Simulation summary

| Compound | Symmetry | System | Functional | Remark | Surface energy [J/m2] |
|---|---|---|---|---|---|
| (001)-oriented FeYF6 surface | Fm-3m | 4.1 Å thick film | HSE06 | - | 0.75 |
| (001)-oriented Pd3AsSe surface | C2/m | 12.8 Å thick film | PET-OMAD-S (machine-learned potential) | - | 0.47 |
| (100)-oriented CaCsBr3 surface | Cmcm | 4.3 Å thick film | PBEsol | - | 0.21 |
| (010)-oriented C54 Al2Ru surface | - | 8.0 Å thick film | r2SCAN+rVV10 | doubtful: it includes the strain energy of another functional's geometry | 2.81 |
| (001)-oriented Pb5Se4Te surface | Immm | 10.9 Å thick film | PBEsol | - | 0.49 |
| (11-20)-oriented NiZr2AsP surface | P6_3/mmc | 7.6 Å thick film | HSE06 | doubtful: it includes the strain energy of another functional's geometry | 1.90 |
| (100)-oriented PtTa4 surface | I4/m | 3.5 Å thick film | r2SCAN+D3(BJ)+SOC | - | 2.89 |
| (100)-oriented Al4Ni2CoIr surface | I4mm | 8.0 Å thick film | PET-OMat-S (machine-learned potential) | - | 1.73 |
| Ga3AlBAs5 | Imm2 | (100) surface, 5.8 Å film | PBEsol | - | 0.77 |
| (100)-oriented Al5Mn2Sc surface | I4/mmm | 9.8 Å thick film | HSE06 | doubtful: it includes the strain energy of another functional's geometry | 1.44 |
| (010)-oriented Al3NiCoIr surface | Amm2 | 4.1 Å thick film | HSE06 | doubtful: it includes the strain energy of another functional's geometry | 1.96 |
| (010)-oriented AlZr2Si2 surface | C2/c | 10.4 Å thick film | PET-OMAD-S (machine-learned potential) | - | 1.73 |